r²SCAN run on bcc W(110) metal-to-metal contact with an interfacial layer of melt-quenched W2N, ca. 10 Å thick, small samples, N = 3, lowest-energy one taken, film stack named from the bottom layer upward, close-packed directions parallel (remark: a learned potential made the glass; the film has reacted with the leads) finished: mean Bader charge of the interlayer's N atoms = -1.53 e, mean Bader charge of the interlayer's W atoms = 0.61 e
r²SCAN run on metal-to-metal interface of fcc Ir(111) with an interfacial N dose of 3.5 × 10¹⁴ at/cm², bottom layer named first, in-plane close-packed rows parallel, upper lead aligned with lower lead (remark: an idealized interface) finished: mean Bader charge of the interlayer's N atoms = -0.93 e, shortest N-Ir distance = 1.90 Å